When Na2HgSnSe4 [I-4] is calculated with r2SCAN, the hole mass (harmonic mean over directions) is 0.554 m_e.